{"formula": "antimony interstitial in amorphous W2C", "case": "relaxation started from the biggest holes in the network, averaged over sites", "xc": "DFT (r2SCAN)", "remark": "a learned potential made the glass", "Bader charge of Sb at the saddle point of the lowest-barrier hop [e]": -0.22, "volume enclosed by the zero-flux surfaces around Sb at the lowest-barrier hop's saddle point [Å^3]": 19.4, "magnetic moment of Sb at the saddle point of the lowest-barrier hop [μ_B]": 0, "first-neighbor distance of Sb at the saddle of the hop with the lowest activation energy [Å]": 2.62}
{"formula": "β-Si3N4(0001) with 6.0 NH2/nm² and 6.0 NH/nm²", "case": "band of the N-H stretch of weakly hydrogen-bonded NH bonded to Ru and Si (one mode per cell) at the reacting site after the step N-H* + Ru(EtCp)(dmpd) → N-Ru(EtCp)* + Hdmpd (dmpd = 2,4-dimethylpentadienyl), A_cell = 1.5 nm²", "xc": "r2SCAN+rVV10", "remark": "not checked against measurements; the product may have lower forms", "I_IR per cell (E ⊥ surface) [km/mol]": 2.8}
{"formula": "ferroelectric o-phase (Pca21) Hf0.5Zr0.5O2 (001) layer between two grounded O-terminated IrO2 (100) contacts", "case": "8 cation planes thick, ordered alloy, rutile IrO2 strained to fit the film, abrupt single-domain model, polarization counted from cubic fluorite, with 1/2 O added and 1/2 H added for each outermost cation at its top interface, polarized away from the top interface", "xc": "spin-polarized r2SCAN+rVV10 on geometries relaxed without spin", "remark": "the same calculation in HSE06 missed its lab check", "electron Schottky barrier height with polarization pointing away from the interface [eV]": 3.82, "electron injection barrier at the electrode to which the polarization points [eV]": 1.63, "hole barrier Φ_h at the interface with negative bound polarization charge [eV]": 0.80, "hole Schottky barrier height with polarization pointing toward the interface [eV]": 2.99}
{"formula": "titanium nitride", "sg": "#225", "case": "Os at the Ti position (Os_Ti)", "xc": "RPBE on r2SCAN geometries", "remark": "not checked against measurements", "solution energy of Os relative to bulk Os and bulk Ti [eV]": 5.65}
{"formula": "pristine monoclinic ZrO2(-111)", "case": "F atom (bonded to C, and to Zr of the surface; one of 2 alike) of intact adsorbed octafluorocyclobutane, at a coverage of 0.75/nm²", "xc": "HSE06 ΔSCF on r2SCAN+rVV10 geometries", "remark": "its lab check passed, but had no case like this", "E_B(F 1s) (adsorbate-free surface E_vac = 0, calibrated to one experimental line) [eV]": 694.19}
{"formula": "a-InZnO (In:Zn = 1:5)", "case": "Zn atom (bonded to 4 O; 3.56 Å from the defect) at an O vacancy holding one H (charge +1; as H on metal; the missing O was bonded to 2 In and 2 Zn; nearest metals Zn at 1.9 Å, In at 2.2 Å, In at 2.4 Å, Zn at 2.7 Å and Zn at 3.6 Å)", "xc": "DFT (r2SCAN)", "remark": "such values missed their lab check; a learned potential made the glass", "⁶⁷Zn quadrupole coupling constant (C_Q) [MHz]": 13.6, "EFG tensor asymmetry": 0.41}
{"formula": "amorphous In-Ga-Zn oxide (In:Ga:Zn = 1:4:1)", "case": "defect-free", "xc": "LAK on r2SCAN geometries", "remark": "such values missed their lab check; a learned potential made the glass", "mean size of the quadrupole coupling C_Q of ⁶⁷Zn, highest of 8 quenched samples [MHz]": 26.6, "1σ quench-to-quench scatter of the mean absolute C_Q of ⁶⁷Zn (8 quenched samples) [MHz]": 2.2, "mean size of the quadrupole coupling C_Q of ⁷¹Ga, mean over 8 quenched samples [MHz]": 16.2, "mean size of the quadrupole coupling C_Q of ⁷¹Ga, lowest of 8 quenched samples [MHz]": 15.8, "mean size of the quadrupole coupling C_Q of ⁷¹Ga, highest of 8 quenched samples [MHz]": 17.4, "1σ spread in mean magnitude of C_Q for ⁷¹Ga between 8 independently quenched samples [MHz]": 0.5}
{"formula": "interstitial H in amorphous InGaZnO4 of low density (4.75 g/cm³)", "case": "mean over sites", "xc": "HISS + transition-state theory with r2SCAN prefactors", "remark": "a learned potential made the glass; not checked against measurements; in r2SCAN it would probably ionise first at some sites; a larger cell would probably lower r2SCAN's barrier at some sites", "log10 of the rate in Hz at 100 °C for the lowest-barrier hop that takes H off a metal and into a hydroxyl, charge -1": -4.3, "log10 of the rate in Hz at 250 °C for the lowest-barrier hop that takes H off a metal and into a hydroxyl, charge -1": 0.7}
{"formula": "a-InZnO (In:Zn = 1:2)", "case": "In atom (bonded to 5 O; to 6 O without the defect; 2.55 Å from the defect) at an O vacancy (charge +2; the missing O was bonded to 3 In and 1 Zn; nearest metals In at 2.2 Å, Zn at 2.2 Å, In at 2.5 Å, In at 2.5 Å and Zn at 3.2 Å)", "xc": "LAK on r2SCAN geometries", "remark": "such values missed their lab check, which had only other elements; a learned potential made the glass; includes a lasting rearrangement of the glass; the sign means little, as η is near 1", "nuclear quadrupole interaction constant C_Q(¹¹⁵In) [MHz]": 264}
{"formula": "outward S diffusion at Ru(0001)", "case": "sulfur at 1.7 atoms/nm², subsurface-to-surface, from the lowest-energy site 2.15–4.3 Å deep to the lowest-energy surface site", "xc": "rev-vdW-DF2", "remark": "not checked against measurements; metastable, as a structure with a displaced host atom lies lower; the saddle leads to a state with a displaced host atom; not the effective barrier, as the route passes a lower minimum that would trap the atom", "energy of the saddle point relative to the starting site, without zero-point energy [eV]": 0.09}
{"formula": "a-GaZnO (Ga:Zn = 1:5)", "case": "Zn atom (bonded to 3 O; to 4 O without the defect; 1.51 Å from the defect) at an O vacancy (charge 0; the missing O was bonded to 4 Zn; nearest metals Zn at 1.5 Å, Zn at 1.8 Å, Zn at 1.9 Å, Zn at 2.5 Å and Zn at 3.3 Å)", "xc": "LAK on r2SCAN geometries", "remark": "such values missed their lab check; a learned potential made the glass", "⁶⁷Zn quadrupole coupling constant (C_Q) [MHz]": -16.0}
{"formula": "the aqueous oxidation of the Si-H bond of SiH(SiH3)2-H (a cluster model of silicon) by HOCl", "case": "3 further explicit waters, etchant at 1 mol/L, one-step oxidation", "xc": "DLPNO-CCSD(T)/CBS//B3LYP-D4 plus ωB97M-V/SMD solvation", "remark": "this method missed its lab check", "Gibbs energy of the transition state relative to the separated reactants (Si-O forms, H-O forms, Si-H breaks, O-Cl breaks and H transfer, 25 °C) [kJ/mol]": 136.2}
{"formula": "non-crystalline In–Ga–Zn oxide with [In]:[Ga]:[Zn] = 2:3:1", "case": "In atom (bonded to 5 O; 3.58 Å from the defect) at an O vacancy holding one H (charge -1; as H on metal; the missing O was bonded to 2 In, 1 Ga and 1 Zn; nearest metals In at 2.1 Å, Zn at 2.1 Å, Ga at 2.3 Å, In at 2.9 Å and Ga at 3.4 Å)", "xc": "DFT (r2SCAN)", "remark": "such values missed their lab check, which had only other elements; a learned potential made the glass; it may ionize in a larger cell; metals trap two of the electrons, and in HSE06 such forms are almost never as stable as charge +1", "nuclear quadrupole interaction constant C_Q(¹¹⁵In) [MHz]": -196, "EFG tensor asymmetry": 0.62}
{"formula": "a bilayer of GaSe-type Ga2SeTe (Se-Ga-Ga-Te from the bottom) on GaSe-type Ga2SeTe (Te-Ga-Ga-Se from the bottom) midway between AbbA BaaB and AbbA CbbC stacking", "case": "sites lettered from the bottom, anions in capitals", "xc": "optB86b-vdW", "remark": "not checked against measurements; sensitive to the choice of valence shells", "E_rel vs. AbbA BaaB stacking [meV per unit cell]": 12.67, "vdW gap d_vdW (atomic plane to atomic plane) [Å]": 3.272}
{"formula": "acid hydrolysis of the Si–Br bond in Si(SiH3)3–Br (a cluster model of halogen-etched silicon) by H3O⁺ in aqueous solution", "case": "with 1 more explicit water and 1 M etchant, adduct-forming associative path", "xc": "LC-ωPBE-D3(BJ)/SMD//B3LYP-D4", "remark": "this method missed its lab check; the change with temperature is unreliable; rough, as its top isn't a saddle; with so few waters the barrier may be far off", "log10 of the per-bond transition state theory rate in s⁻¹ at 80 °C in 1 M etchant": -6.4, "log10 of the per-bond transition state theory rate in s⁻¹ at 160 °C in 1 M etchant": -4.3}
{"formula": "Si(CH3)2(OH)–OSiH3 + H2PO4⁻(aq) (Si–O cleavage, low-k SiCOH cluster model)", "case": "with 3 extra explicit water molecules and 1 M etchant, via an associative route", "xc": "ωB97M-V/SMD//B3LYP-D4", "remark": "this method missed its lab check", "electronic energy of the post-reaction complex with respect to the separated reactants [kJ mol⁻¹]": -37.8}